First-principles data

Within RPBE//rev-vdW-DF2, CH3 on Ru(0001) with 1.9 preadsorbed MeCp ligands per nm² (slab area 1.59 × 10⁻¹⁴ cm² per cell) (remark: the same calculation in rev-vdW-DF2 missed its lab check on clean surfaces; the clean surface's cell may differ in width) is found to have a ΔE_ads relative to the clean surface (positive = weaker adsorption) of 0.23 eV.

Al(CH3)2 adsorbed on the Cp-precovered, Al/Sc-terminated Al3Sc(111) surface (3.0 Cp/nm²) (slab area 2.03 × 10⁻¹⁴ cm² per cell) was studied in RPBE//rev-vdW-DF2 (remark: the same calculation in rev-vdW-DF2 missed its lab check on clean surfaces; the surface itself rearranges; may include a further rebuilding of the surface; the clean surface's cell may differ in width), where its ΔE_ads relative to the clean surface (positive = weaker adsorption) equals 0.66 eV.

SiH3SiHSiH3 adsorbed on Si-terminated MnP-type RhSi(011) (axes b < a < c) precovered with 4.4 PF3 per nm² (1.58 nm² cell) was studied in rev-vdW-DF2 (remark: this method missed its lab check on clean surfaces; an adsorbed state may be short-lived; an adsorbate has partly split), where its ΔE_ads relative to the clean surface (positive = weaker adsorption) equals 2.04 eV.

atomic O adsorbed on Ir(111) precovered with 1.9 hfac per nm² (1.61 nm² cell, hfac: hexafluoroacetylacetonate) was studied in optB88-vdW//rev-vdW-DF2 (remark: the same calculation in rev-vdW-DF2 missed its lab check on clean surfaces; the clean surface's cell may differ in width), where its ΔE_ads relative to the clean surface (positive = weaker adsorption) equals 0.13 eV.

COOH adsorbed on Mo(110) precovered with 1.1 PhMe per nm² (slab area 1.75 × 10⁻¹⁴ cm² per cell) was studied in rev-vdW-DF2 (remark: this method missed its lab check on clean surfaces; the clean surface's cell may differ in width), where its ΔE_ads relative to the clean surface (positive = weaker adsorption) equals -0.04 eV.

SiH3N(CH3)2 adsorbed on Co/Si-terminated CoSi(100) precovered with 3.2 Me-amd per nm² (1.56 nm² cell, Me-amd: N,N'-dimethylacetamidinate) was studied in RPBE//rev-vdW-DF2 (remark: the same calculation in rev-vdW-DF2 missed its lab check on clean surfaces; it may split as it lands; an adsorbed state may be short-lived; the layer has a lower arrangement that the search missed; the clean surface's cell may differ in width), where its ΔE_ads relative to the clean surface (positive = weaker adsorption) equals 2.10 eV.

Rh(acac)(cod) adsorbed on Rh(211) precovered with 7.9 NH per nm² (1.78 nm² cell, acac: acetylacetonate, cod: 1,5-cyclooctadiene) was studied in r²SCAN+rVV10//rev-vdW-DF2 (remark: the same calculation in rev-vdW-DF2 missed its lab check on clean surfaces; the slab's lower magnetic state isn't used; it binds differently on the clean surface), where its ΔE_ads relative to the clean surface (positive = weaker adsorption) equals 2.63 eV.

Al(CH3CH(CH2)CH3)3 adsorbed on Al-terminated θ-CuAl2(001) precovered with 1.6 hfac per nm² (1.83 nm² cell, hfac: hexafluoroacetylacetonate) was studied in RPBE//rev-vdW-DF2 (remark: the same calculation in rev-vdW-DF2 missed its lab check on clean surfaces; the surface itself rearranges; it may split as it lands; an adsorbed state may be short-lived; it binds differently on the clean surface), where its ΔE_ads relative to the clean surface (positive = weaker adsorption) equals 0.91 eV.

Si3H8 adsorbed on Si-terminated NiSi2(111) precovered with 15.6 Ni per nm² (slab area 1.15 × 10⁻¹⁴ cm² per cell) was studied in rev-vdW-DF2 (remark: this method missed its lab check on clean surfaces; an adsorbate has partly split; it may split as it lands; it binds differently on the clean surface), where its ΔE_ads relative to the clean surface (positive = weaker adsorption) equals -2.77 eV.

Within rev-vdW-DF2, MoF5 on Si-terminated Mo3Si(110) with a preadsorbed CH3 density of 5.9 × 10¹⁴ cm⁻² (slab area 1.35 × 10⁻¹⁴ cm² per cell) (remark: this method missed its lab check on clean surfaces; the layer rearranges into a higher form than its reference, and a lower one may exist; an adsorbed state may be short-lived) is found to have a ΔE_ads relative to the clean surface (positive = weaker adsorption) of 0.91 eV.

Within r²SCAN+rVV10//rev-vdW-DF2, Ti(N(CH3)2)2Cl2 adsorbed on Si-terminated C54-TiSi2(111) precovered with 3.7 N(CH3)2 per nm² (slab area 1.36 × 10⁻¹⁴ cm² per cell) (remark: the same calculation in rev-vdW-DF2 missed its lab check on clean surfaces; it binds differently on the clean surface) is found to have a ΔE_ads relative to the clean surface (positive = weaker adsorption) of 1.32 eV.

PtF6 adsorbed on Si-terminated PtSi(011) (axes b < a < c) with 5.1 F per nm² adsorbed beforehand (slab area 1.58 × 10⁻¹⁴ cm² per cell) was studied in optB88-vdW//rev-vdW-DF2 (remark: the same calculation in rev-vdW-DF2 missed its lab check on clean surfaces; the surface itself rearranges; an adsorbed state may be short-lived; it may split as it lands), where its ΔE_ads relative to the clean surface (positive = weaker adsorption) equals 2.25 eV.

Within r²SCAN+rVV10//rev-vdW-DF2, Si2H6 adsorbed on Si-terminated TaSi2(10-12) precovered with 7.9 CH3 per nm² (1.53 nm² cell) (remark: the same calculation in rev-vdW-DF2 missed its lab check on clean surfaces; the surface itself rearranges; an adsorbed state may be short-lived; it may split as it lands; an adsorbate has partly split; the layer has a lower arrangement that the search missed; it binds differently on the clean surface) is found to have a ΔE_ads relative to the clean surface (positive = weaker adsorption) of 1.30 eV.

Al(CH3)2Cl adsorbed on Al-terminated RuAl(100) precovered with 1.9 chd per nm² (1.61 nm² cell, chd: 1,3-cyclohexadiene) was studied in r²SCAN+rVV10//rev-vdW-DF2 (remark: the same calculation in rev-vdW-DF2 missed its lab check on clean surfaces; the clean surface's cell may differ in width), where its ΔE_ads relative to the clean surface (positive = weaker adsorption) equals -0.08 eV.

CoCl2 adsorbed on (110)-oriented, Al/Co-terminated CoAl after prior adsorption of 6.6 Cl atoms per nm² (slab area 0.91 × 10⁻¹⁴ cm² per cell) was studied in rev-vdW-DF2 (remark: this method missed its lab check on clean surfaces; it may split as it lands), where its ΔE_ads relative to the clean surface (positive = weaker adsorption) equals 1.03 eV.

Ni(dmap)2 adsorbed on Ni/Si-terminated NiSi(111) precovered with 2.6 N(CH3)2 per nm² (1.54 nm² cell, dmap: 1-dimethylamino-2-propoxide) was studied in rev-vdW-DF2 (remark: this method missed its lab check on clean surfaces; the layer rearranges into a higher form than its reference, and a lower one may exist; an adsorbed state may be short-lived), where its ΔE_ads relative to the clean surface (positive = weaker adsorption) equals 2.13 eV.